Calculated properties

Q: What does PBE give for Sn substituting for Nb in Li2BiNbO6 (R-3) (1 in 4)?
A: The total magnetic moment per cell is 1 μB and the maximum site-projected spin moment is 0.087 μB.

Task: estimate the PBEsol result for C substituting for N (site 2 of 2) in Ga2NAs (P3m1) (1 in 8).
Answer: cell length a 3.555 angstrom, lattice constant c 12.03 angstrom, average of the 4 shortest interatomic distances from the doping site 2.042 angstrom and atomic volume change ΔΩ/Ω_0 -0.749 %